{"formula": "Zr₂Co₃Ni", "sg": "R3̄m", "xc": "r2SCAN", "density [g/cm3]": 8.26, "ΔE vs. competing phases [meV per atom]": 36, "cohesive energy [eV per atom]": 5.30, "density of states at the Fermi level [per eV per atom]": 0.86}
{"formula": "Ba₂Sr₂Mn₂Fe₂O₉", "sg": "P4/mmm", "xc": "r2SCAN", "density [g/cm3]": 5.78, "ΔE vs. competing phases [meV per atom]": 70, "cohesive energy [eV per atom]": 5.27}